Calculations on polar orthorhombic (Pca21) ZrO2 with Sr on 3.12% of the cation sites and compensating vacancies on 1.56% of the O sites ((001) film at 0% biaxial strain, one quasi-random Zr31SrO63 cell, single domain, axis 1 the long one and 3 along the polarization as counted from fluorite) with r2SCAN+rVV10 (remark: not checked against measurements) yield a piezoelectric strain coefficient d33,f of a clamped thin film, normal to the film plane of -4.47 pm/V.